Computed values

trigonal Zr2SnPtSe8 [P3m1, No. 156] / rVV10 (remark: without LO-TO splitting) / top optical phonon 242 cm-1
hexagonal MnCo [P-6m2, No. 187] / LAK / density of states within about 0.2 eV of the Fermi level 1.383 states/eV per atom / mean Fermi velocity 3.001 10⁵ m/s
rhombohedral LaInS2 [R3m, No. 160] / SCAN0 / volume 29.6 Å³/atom
orthorhombic Li2O [Pnma, No. 62] / LDA / calculated band gap 5.72 eV; vs measured: Li2O (Fm-3m): band gap = 8.0 eV (single crystal)